DFT results

CCSD(T)//ωB97X-D3(BJ) run on gas-phase dissociation SiH2(vinyl) → SiH(vinyl) + H (remark: not checked against measurements) finished: bond dissociation energy (BDE) at 0 K = 2.80 eV
PBE0-D3(BJ)//ωB97X-D3(BJ) run on gas-phase dissociation ZnMeI → ZnMe + I (remark: not checked against measurements) finished: bond dissociation energy (BDE) at 0 K = 3.46 eV
B2GP-PLYP-D3(BJ)//ωB97X-D3(BJ) run on vapor-phase elimination of atomic Cl from CoCl(CO)2 to give Co(CO)2 (remark: not checked against measurements; the double hybrid and the other functionals disagree; spin-contaminated) finished: bond dissociation energy (BDE) at 0 K = 2.97 eV
B2GP-PLYP-D3(BJ)//ωB97X-D3(BJ) run on the gas-phase dissociation MoO(OMe)2 → Mo(OMe)2 + O (remark: not checked against measurements; a ground state's spin is unsure) finished: bond dissociation energy (BDE) at 0 K = 7.00 eV